Crystal  Space group  System  Functional  Remark  Result
CaGa<sub>2</sub>I<sub>8</sub>  C2/m  -  r2SCAN+rVV10 shifted to the HSE06 gap  -  refractive index at long wavelengths 2.00; electronic permittivity 4.01; refractive index at 589 nm 2.09; birefringence at long wavelengths 0.053; birefringence at 589 nm 0.059; Abbe number 15
BaYSn<sub>3</sub>  Cmcm  -  r2SCAN meta-GGA  -  plasma frequency 2.61 eV; rms Fermi velocity 4.37 ×10⁵ m/s; resistivity times mean free path 34.4 ×10⁻¹⁶ Ω m²; lowest plasma frequency 1.92 eV; highest plasma frequency 3.35 eV; resistivity times mean free path along best axis 21.6 ×10⁻¹⁶ Ω m²
Tl<sub>3</sub>La(BO<sub>3</sub>)<sub>4</sub>  R32  -  r2SCAN + spin-orbit coupling  -  valence spin splitting 0.00 meV; conduction spin splitting 0.00 meV
Cu<sub>2</sub>In<sub>2</sub>Sn  C2/c  -  r2SCAN meta-GGA  -  quadrupole coupling size (In) 324 MHz; highest NQR line (In) 51.4 MHz; field gradient Vzz (Sn) 12.6 ×10²¹ V/m²; field gradient's asymmetry (Sn) 0.11
BiMnO(AsO<sub>4</sub>)  P-1  -  r2SCAN+U  -  mean spins with what they induce (Mn) 5 μB
MgCu<sub>2</sub>Al  P6<sub>3</sub>/mmc  -  r2SCAN meta-GGA  -  width of hyperbolic range 0.22 eV; mean interband ε2 from 800 to 2500 nm 13
CaPtAl  Pnma  -  r2SCAN meta-GGA  -  plasma frequency 4.15 eV; rms Fermi velocity 5.48 ×10⁵ m/s; resistivity times mean free path 16.5 ×10⁻¹⁶ Ω m²; lowest plasma frequency 2.98 eV; highest plasma frequency 5.23 eV; resistivity times mean free path along best axis 10.1 ×10⁻¹⁶ Ω m²
Ce2Ir3Cu  R-3m  -  r2SCAN meta-GGA  -  interband ε2 (3 eV) 19; interband ε2 (5 eV) 9.2
Fr<sub>2</sub>NaUCl<sub>6</sub>  Fm-3m  -  r2SCAN+U  -  formation energy -2.26 eV per atom
Cu<sub>8</sub>Ga<sub>3</sub>  C2/m  -  r2SCAN meta-GGA  -  absorption of a small sphere in water (400 to 700 nm) 22 μm²/μm³; absorption of a small sphere in water (700 to 1350 nm) 2.0 μm²/μm³
BaAg<sub>2</sub>SnSe<sub>3</sub>S  P1  -  r2SCAN+rVV10 shifted to the HSE06 gap  -  computed onset above band gap 1.22 eV; onset of direct absorption at 10 per μm 2.77 eV; direct absorption at 589 nm 0.71 per μm; efficiency of an ideal solar cell 0.5 μm thick by direct absorption 9.4 %
Co<sub>6</sub>Ni<sub>5</sub>Rh  Cmmm  -  r2SCAN meta-GGA  -  magnetisation 1.40 T; spin polarisation at Fermi level -62 %
FrGeAt<sub>3</sub>  R3m  -  HSE06 hybrid DFT  -  computed least direct gap 0.89 eV; computed band gap with spin-orbit coupling 0.36 eV; computed least direct gap with spin-orbit coupling 0.37 eV
Y<sub>3</sub>Rh<sub>7</sub>Si<sub>4</sub>  C2/m  -  r2SCAN meta-GGA  -  electrons per atom (filled shells, Y 4d) 2.1; band centre from the Fermi level (filled shells, Y 4d) -2.89 eV; electrons per atom (filled shells, Rh 4d) 8.4; band centre from the Fermi level (filled shells, Rh 4d) -2.79 eV; electrons per atom (filled shells, Si 3p) 2.7; band centre from the Fermi level (filled shells, Si 3p) -3.83 eV
La<sub>2</sub>YbNbO<sub>6</sub>  P2<sub>1</sub>/c  -  r2SCAN meta-GGA  -  sizes of spin moments (with spin-orbit coupling, Nb) 0.49 μB; net spin moment (with spin-orbit coupling) 1.06 μB per formula unit
Pt<sub>8</sub>Si<sub>2</sub>B  C2/m  -  r2SCAN meta-GGA  metallic, and in good metals electrons carry most of the heat  bulk over shear modulus 4.57; longitudinal sound speed 4.25 km/s; transverse sound speed 1.75 km/s; mean sound speed 1.98 km/s; Debye temperature 238 K; minimum lattice thermal conductivity 0.70 W/(m K)
Ag2HgGeS4  I-42m  -  r2SCAN meta-GGA  -  gap slope with pressure 32.7 meV/GPa; computed gap slope with log volume -1.99 eV; computed least direct gap slope with log volume -1.99 eV; hydrostatic bulk modulus 60.9 GPa
CH7CuN9  C2/c  -  r2SCAN+rVV10  -  field gradient Vzz (Cu) -11.7 ×10²¹ V/m²; field gradient's asymmetry (Cu) 0.10; quadrupole coupling size (Cu) 62.0 MHz; highest NQR line (Cu) 31.1 MHz; field gradient Vzz (C) -2.12 ×10²¹ V/m²; field gradient's asymmetry (C) 0.74
Ba<sub>2</sub>La<sub>3</sub>Te<sub>6</sub>  C2/m  -  r2SCAN+rVV10  -  field gradient Vzz (Ba) -2.70 ×10²¹ V/m²; field gradient's asymmetry (Ba) 0.02; quadrupole coupling size (Ba) 15.4 MHz; highest NQR line (Ba) 7.71 MHz
Ra2Cu2NpS5  C2/m  237Np Mössbauer spectrum  r2SCAN meta-GGA  -  isomer shift against NpAl2 (Np) 3 mm/s
GdPSe<sub>2</sub>S<sub>2</sub>  P-1  -  r2SCAN+rVV10  -  mean Bader charge (Gd) 1.90 e; mean Bader charge (P) 1.10 e; mean Bader charge (Se) -0.62 e; mean Bader charge (S) -0.88 e
Cu<sub>2</sub>GaS<sub>3</sub>  Imm2  -  r2SCAN meta-GGA  -  volume 18.2 Å³ per atom
Th<sub>6</sub>BSe<sub>3</sub>S<sub>2</sub>  C2/m  -  r2SCAN meta-GGA  -  computed band gap 0.00 eV
Nb<sub>3</sub>Sb(PO<sub>4</sub>)<sub>6</sub>  Pc  -  r2SCAN shifted to the HSE06 gap  -  refractive index at 589 nm (at 3° from c) 1.94; refractive index at 589 nm (along b) 1.95; refractive index at 589 nm (nearly perpendicular to the bc plane) 1.96